Computed values

- Ga-Zn-O in the amorphous phase (Ga:Zn at. ratio 1:2), Zn atom (with a share of the trapped electrons; neighbours O at 1.90, 2.10 and 2.15 Å; nearest metal Zn at 2.37 Å; 1.97 Å from the defect) at an O vacancy holding one H (charge -1; as H on metal; the missing O was bonded to 4 Zn; nearest metals Zn at 1.8 Å, Zn at 1.8 Å, Zn at 2.0 Å, Zn at 2.2 Å and Ga at 3.1 Å): HSE06 on r²SCAN geometries (remark: such values missed their lab check; a learned potential made the glass; it may ionize in a larger cell; metals trap two of the electrons, and in HSE06 such forms are almost never as stable as charge +1) quadrupole coupling C_Q of ⁶⁷Zn -32.8 MHz, field-gradient asymmetry η 0.32
- amorphous Ga-Zn oxide (Ga:Zn = 1:5), Zn atom (bonded to 4 O at 1.92 to 2.02 Å), defect-free, quenched sample 3: LAK on r²SCAN geometries (remark: such values missed their lab check; a learned potential made the glass) quadrupole coupling C_Q of ⁶⁷Zn 19.9 MHz